[r2SCAN] Zr3Co3Zn (space group Cmcm): mean Bader basin volume (Zr) = 14.8 Å³, mean Bader basin volume (Co) = 17.1 Å³, mean Bader basin volume (Zn) = 14.9 Å³
[r2SCAN] Mg2BiO4 (space group C2/m): mean Bader basin volume (Bi) = 16.8 Å³, mean Bader basin volume (Mg) = 5.0 Å³, mean Bader basin volume (O) = 18.0 Å³
[r2SCAN+U] Nb2CoCa3O9 (space group P21/c): mean Bader basin volume (Ca) = 11.5 Å³, mean Bader basin volume (Co) = 9.0 Å³, mean Bader basin volume (Nb) = 8.9 Å³, mean Bader basin volume (O) = 13.1 Å³
[r2SCAN] ZnCo6As4 (space group P-6m2): mean Bader basin volume (Co) = 10.9 Å³, mean Bader basin volume (Zn) = 12.2 Å³, mean Bader basin volume (As) = 15.3 Å³
[r2SCAN+rVV10] Ag5Te6 (space group C2/m): mean Bader basin volume (Ag) = 19.1 Å³, mean Bader basin volume (Te) = 31.5 Å³
[r2SCAN+rVV10] C18H14N4O2 (space group P-1): mean Bader basin volume (C) = 9.6 Å³, mean Bader basin volume (H) = 5.6 Å³, mean Bader basin volume (O) = 17.9 Å³, mean Bader basin volume (N) = 14.0 Å³
[r2SCAN] Ba7Pd2Ag2 (space group Imm2): mean Bader basin volume (Ba) = 36.5 Å³, mean Bader basin volume (Pd) = 45.1 Å³, mean Bader basin volume (Ag) = 47.0 Å³
[r2SCAN+rVV10] SmKSe2 (space group R-3m): mean Bader basin volume (K) = 21.3 Å³, mean Bader basin volume (Sm) = 18.7 Å³, mean Bader basin volume (Se) = 39.2 Å³
[r2SCAN] NbCoB4 (space group P6/mmm): mean Bader basin volume (Nb) = 11.0 Å³, mean Bader basin volume (Co) = 8.4 Å³, mean Bader basin volume (B) = 7.4 Å³
[r2SCAN] NaK3Cs4F8 (space group R-3m): mean Bader basin volume (Cs) = 33.3 Å³, mean Bader basin volume (K) = 19.8 Å³, mean Bader basin volume (Na) = 10.2 Å³, mean Bader basin volume (F) = 18.4 Å³
[r2SCAN] ZnAgCuZr (space group F-43m): mean Bader basin volume (Zr) = 14.5 Å³, mean Bader basin volume (Cu) = 15.3 Å³, mean Bader basin volume (Ag) = 18.7 Å³, mean Bader basin volume (Zn) = 15.2 Å³
[r2SCAN+rVV10] Sn2AsSe (space group R-3m): mean Bader basin volume (Sn) = 22.3 Å³, mean Bader basin volume (As) = 26.4 Å³, mean Bader basin volume (Se) = 28.4 Å³
[r2SCAN] EuNa3F7 (space group Cm): mean Bader basin volume (Na) = 8.5 Å³, mean Bader basin volume (Eu) = 13.7 Å³, mean Bader basin volume (F) = 16.4 Å³
[r2SCAN] Co12NdB6 (space group R-3m): mean Bader basin volume (Nd) = 17.6 Å³, mean Bader basin volume (Co) = 10.3 Å³, mean Bader basin volume (B) = 7.8 Å³
[r2SCAN+U] FeTiP2O8 (space group P21/m): mean Bader basin volume (Fe) = 10.1 Å³, mean Bader basin volume (Ti) = 7.2 Å³, mean Bader basin volume (P) = 2.8 Å³, mean Bader basin volume (O) = 15.0 Å³
[r2SCAN] CaAg4Al8 (space group I4/mmm): mean Bader basin volume (Ca) = 14.3 Å³, mean Bader basin volume (Ag) = 23.3 Å³, mean Bader basin volume (Al) = 15.1 Å³
[r2SCAN] Chevrel phase Mo6LiSe8: mean Bader basin volume (Li) = 4.6 Å³, mean Bader basin volume (Mo) = 14.0 Å³, mean Bader basin volume (Se) = 28.1 Å³
[r2SCAN] Zn2AgCa (space group Cmcm): mean Bader basin volume (Ca) = 14.2 Å³, mean Bader basin volume (Ag) = 24.5 Å³, mean Bader basin volume (Zn) = 20.1 Å³
[r2SCAN+U] Ca4FeO5 (space group C2/m): mean Bader basin volume (Ca) = 11.3 Å³, mean Bader basin volume (Fe) = 11.0 Å³, mean Bader basin volume (O) = 14.8 Å³
[r2SCAN+rVV10] IrO2H5Cl6 (space group C2/c): mean Bader basin volume (Ir) = 13.5 Å³, mean Bader basin volume (O) = 16.9 Å³, mean Bader basin volume (H) = 1.8 Å³, mean Bader basin volume (Cl) = 27.2 Å³
[r2SCAN+rVV10] NaSn3P3 (space group Pmc21): mean Bader basin volume (Na) = 10.0 Å³, mean Bader basin volume (Sn) = 26.8 Å³, mean Bader basin volume (P) = 31.3 Å³
[r2SCAN+U] Mn2OF2 (space group P1): mean Bader basin volume (Mn) = 10.9 Å³, mean Bader basin volume (O) = 14.8 Å³, mean Bader basin volume (F) = 13.7 Å³
[r2SCAN] ZnPt9Nb2 (space group P4/mmm): mean Bader basin volume (Nb) = 11.5 Å³, mean Bader basin volume (Pt) = 16.8 Å³, mean Bader basin volume (Zn) = 10.4 Å³
[r2SCAN] CaCd4 (space group Immm): mean Bader basin volume (Ca) = 15.6 Å³, mean Bader basin volume (Cd) = 26.2 Å³
[r2SCAN] Ba2Zn3In2 (space group C2/m): mean Bader basin volume (Ba) = 31.7 Å³, mean Bader basin volume (Zn) = 24.4 Å³, mean Bader basin volume (In) = 35.7 Å³
[r2SCAN+rVV10] C9H11N3O4 (space group P21): mean Bader basin volume (C) = 8.5 Å³, mean Bader basin volume (H) = 4.1 Å³, mean Bader basin volume (O) = 17.2 Å³, mean Bader basin volume (N) = 14.5 Å³
[r2SCAN] CuNi5Ge3 (space group P63/mcm): mean Bader basin volume (Ni) = 11.0 Å³, mean Bader basin volume (Cu) = 10.7 Å³, mean Bader basin volume (Ge) = 13.2 Å³
[r2SCAN] CoInGa2 (space group Cmcm): mean Bader basin volume (Co) = 13.9 Å³, mean Bader basin volume (In) = 18.6 Å³, mean Bader basin volume (Ga) = 15.7 Å³
[r2SCAN] LiCa2InO4 (space group P2/m): mean Bader basin volume (Li) = 3.4 Å³, mean Bader basin volume (Ca) = 11.1 Å³, mean Bader basin volume (In) = 12.2 Å³, mean Bader basin volume (O) = 15.1 Å³
[r2SCAN] Ca5Sr4Ba (space group P4/mmm): mean Bader basin volume (Ba) = 45.7 Å³, mean Bader basin volume (Sr) = 36.0 Å³, mean Bader basin volume (Ca) = 63.3 Å³
[r2SCAN] Sr3Pd2Al2 (space group Pbcm): mean Bader basin volume (Sr) = 21.5 Å³, mean Bader basin volume (Pd) = 33.9 Å³, mean Bader basin volume (Al) = 26.7 Å³
[r2SCAN] Ni3Fe (space group P4/mmm): mean Bader basin volume (Fe) = 10.5 Å³, mean Bader basin volume (Ni) = 11.0 Å³